First-principles data

Ti6SnO (P6_3/m, hexagonal), element: Sn
functional: r2SCAN, calibrated
isomer shift δ(¹¹⁹Sn): 1.49 mm/s